Formula, Space group, Theory, Result
wurtz-stannite CdLi2GeO4, -, "at 0 K, r2SCAN+rVV10", maximum clamped Pockels coefficient r^S 1.55 pm/V; constant-strain EO figure of merit n³r in the most favorable direction 9.5 pm/V; highest ratio of constant-strain n³r to relative permittivity along the field 1.24 pm/V
PbY2Si2Se8, Cc, "at 0 K, r2SCAN+rVV10", maximum clamped Pockels coefficient r^S 3.85 pm/V; constant-strain EO figure of merit n³r in the most favorable direction 75.5 pm/V; highest ratio of constant-strain n³r to relative permittivity along the field 4.63 pm/V
trigonal K3V5O14 (potassium pentavanadate), "P31m, No. 157", "at 0 K, r2SCAN+rVV10", maximum clamped Pockels coefficient r^S 15.47 pm/V; constant-strain EO figure of merit n³r in the most favorable direction 122.1 pm/V; highest ratio of constant-strain n³r to relative permittivity along the field 8.77 pm/V
AgCdAlTe3, Cc, "at 0 K, r2SCAN", maximum clamped Pockels coefficient r^S 7.58 pm/V; largest n³r at constant strain 162.8 pm/V; n³r^S/ε in the optimum orientation (ε ∥ applied field) 15.81 pm/V
AgAlSiTe4, I-4, "at 0 K, r2SCAN", maximum clamped Pockels coefficient r^S 5.93 pm/V; highest ratio of constant-strain n³r to relative permittivity along the field 14.31 pm/V; constant-strain EO figure of merit n³r in the most favorable direction 145.4 pm/V
wurtzite cadmium telluride, "P63mc, No. 186", "at 0 K, r2SCAN+rVV10", maximum clamped Pockels coefficient r^S 6.11 pm/V; constant-strain EO figure of merit n³r in the most favorable direction 121.6 pm/V; highest ratio of constant-strain n³r to relative permittivity along the field 11.68 pm/V
Y3CuSiSe7, P63, "at 0 K, r2SCAN", maximum clamped Pockels coefficient r^S 0.93 pm/V; n³r^S/ε in the optimum orientation (ε ∥ applied field) 1.24 pm/V; largest n³r at constant strain 21.5 pm/V
orthorhombic Sr3As4, "Fdd2, No. 43", "at 0 K, r2SCAN", maximum clamped Pockels coefficient r^S 4.36 pm/V; highest ratio of constant-strain n³r to relative permittivity along the field 7.62 pm/V; constant-strain EO figure of merit n³r in the most favorable direction 120.6 pm/V